Calculated properties

When Nb3VCu8 (C2/m) is calculated with PET-OMat-S (machine-learned potential), the bulk modulus is 155 GPa.
When Cl substituting for O (4-fold site) in BaTiAs2O8 (P-3) (1 in 24) is calculated with HSE06 (remark: doubtful: it includes the strain energy of another functional's geometry), the substitution energy is 2.26 eV.
We ran HSE12 on a (11-20)-oriented surface of BeCd₃S₂Te₂ (R3m) (10.5 Å thick film) and found that its ionization energy is 6.06 eV.
We ran BEEF-vdW on the (100) surface of SrCaTi2O6 (I-42m) (10.8 Å film) and found that its ionization energy is 6.53 eV.
When a neutral Nb vacancy (V_Nb) in ordered Ta₀.₅Nb₀.₅FeB (Amm2) (periodic cell with 30 atoms) is calculated with r2SCAN, the mean outward shift of the defect site's first shell of neighbours is -0.026 Å and the largest shift of a host atom is 0.092 Å.
When BaLaTe₂ (R-3m) is calculated with HSE06, the density of states within about 0.2 eV of the Fermi level is 0.428 states/eV per atom and the mean Fermi velocity is 6.016 10⁵ m/s.
When Te at the As position (Te_As) in ordered AlP₀.₅As₀.₂₅Sb₀.₂₅ (Amm2) (1 out of 6) is calculated with HSE06 (remark: doubtful), the substitution energy is 1.14 eV.
We ran LDA on Bi at the S position (Bi_S) (4-fold site) in Li₅PS₄Cl₂ (Amm2) (25% Bi substitution) and found that its theoretical widest gap near the Fermi level is 0.930 eV and its theoretical gap between filled and empty levels is 0.000 eV.
Experiment gives YH3O3 (P63/m) a = 6.27, c = 3.55 Å (hexagonal) and a density of 3.81 g/cm³ (hexagonal). We ran HSE06 on hexagonal YH₃O₃ (P6₃/m) and found that its lattice constant a is 6.295 Å, its lattice constant c is 3.516 Å, its density is 3.851 g/cm³, its mean distance to the nearest neighbour is 1.167 Å and its shortest distance between two atoms is 0.962 Å.
When a (010)-oriented surface of Au₈CuGe₂ (C2/m) (10.6 Å thick film) is calculated with HSE06 (remark: doubtful: it includes the strain energy of another functional's geometry), the surface energy is 0.81 J/m2.
When Ru at the Si position (Ru_Si) in Bi₂Si₃O₉ (P6₃/m) (1 out of 6) is calculated with HSE06, the lattice constant a is 6.935 Å, the lattice constant c is 9.687 Å, the mean distance from the doped site to its 4 nearest neighbours is 1.860 Å and the change in volume per atom is 1.448 %.
We ran r2SCAN on a neutral Hf vacancy (site 2 of 2) in Hf3Rh2NiInAl2 (Cm) (27-atom cell) and found that its mean outward shift of the defect site's first shell of neighbours is -0.051 Å and its largest shift of a host atom is 0.422 Å.